CoIrRuTa in Pmmm, No. 47 / DFT-PBEsol / lowest optical phonon at the zone centre (negative if imaginary) 124.7 cm⁻¹
rock-salt CdTe in Fm-3m / PBE+D3(BJ) (remark: doubtful: it includes the strain energy of another functional's geometry) / energy relative to the wurtzite structure 69.58 meV/atom
LiGaO2 in Fd-3m / DFT-PBE (remark: doubtful: it includes the strain energy of another functional's geometry) / formation energy -1.94 eV/atom
3R-RhCuO2, -0.8% axial strain in the [1-100] direction / PET-OMAD-S (machine-learned potential) / energy relative to the unstrained cell 0.253 meV/atom / uniaxial stress, positive in tension -0.905 GPa
hexabromodisilane in C2/m, No. 12, +1.12% shear, axes [100] and [010] / rev-vdW-DF2 / energy relative to the unstrained cell 0.094 meV/atom / shear stress 0.078 GPa
Li6SbBi in R-3m, No. 166, biaxially strained by +1% in the (0001) plane / RPBE / calculated smallest direct gap 1.166 eV
BiPtSb in R3, No. 146, biaxially strained by -0.5% in the (0001) plane / LAK / density of states within about 0.4 eV of the Fermi level 0.210 states/eV per atom
SnHf3O8 in P4/mmm, No. 123 / DFT-r2SCAN / formation energy -3.18 eV/atom